{"formula": "Hg₅Se₄Te", "sg": "I4̄m2, #119", "case": "(100) face, 4.4 Å thin film", "xc": "PBEsol", "computed Eg (direct) [eV]": 0.985}